Simulation summary

Formula; Space group; Method; Remark; Static dielectric constant κ
gadolinium aluminum garnet (Gd3Al5O12); -; PBEsol; -; 12.4
Ca3P6O6N8; P-3; r2SCAN; -; 29.3
In2AlAs3; I-4m2; r²SCAN and r²SCAN+rVV10; -; 13.1
MnNbO3F; P2_1/m; r²SCAN+U and HSE06; -; 17.5
KIn(TeO3)2; Pnma; r2SCAN; -; 8.6
ordered Hg0.5Cd0.5Te; Pmn2_1; r²SCAN and r²SCAN+rVV10; -; 14.9
CaHfO3 (calcium hafnium oxide); Imma; r2SCAN; -; 50.3
LiClO4·H2O; C2/c; r2SCAN; -; 5.9
ordered Hf0.5Zr0.5S2; C2/m; r²SCAN and r²SCAN+rVV10; -; 28.0
BaGaAlTe4 (barium gallium aluminum telluride); P4/nbm; r²SCAN and r²SCAN+rVV10; -; 10.2
half-Heusler NbIrGe; -; r2SCAN; -; 28.0
Ca2GaGeN; P2_1/m; r2SCAN; -; 21.9
InTe (indium telluride); R3m; r²SCAN and r²SCAN+rVV10; -; 10.7
AgMgF3 (silver magnesium fluoride); R-3c; r2SCAN; has imaginary modes; 9.2
Ba2Ni(BO3)2; C2/m; r²SCAN+U and HSE06; -; 11.0
Ca3Si2P4; P2_1/c; r2SCAN; -; 14.5
BaSrHfZrO6; P2_1; r2SCAN; -; 43.9
PrCuSe2; P21/c; r2SCAN; -; 19.5
Ba3P4 (barium phosphide); Fdd2; r²SCAN and r²SCAN+rVV10; -; 16.3
Sr3TbRhO6 (strontium terbium rhodium oxide); R-3c; r2SCAN; -; 13.5
Ca5MgSe6 (calcium magnesium selenide); C2/m; r²SCAN and r²SCAN+rVV10; -; 12.4
BaSrPdO3 (barium strontium palladium oxide); C2/m; r2SCAN; -; 14.8
SrZrF6 (strontium zirconium fluoride); Cmme; r2SCAN; has imaginary modes; 10.6
Lu15YO24 (lutetium yttrium oxide); C2; r2SCAN; -; 12.6